DFT results

A Si atom (bonded to 3 H and N; Si-N 1.75 Å; one of 2 alike) of intact adsorbed trisilylamine on fluorinated monoclinic HfO2(-111) surface (18.3 F/nm²) (adsorbate coverage of 0.76 per nm²) was studied in HSE06 ΔSCF on r2SCAN+rVV10 geometries (remark: not checked against measurements; the surface is metastable, as it has a lower form; a bond of the surface opens), where its shift in Si 2p3/2 binding energy from that of Si bonded to 3 H and N in SiH3(NSi2H6) vapor equals -0.41 eV.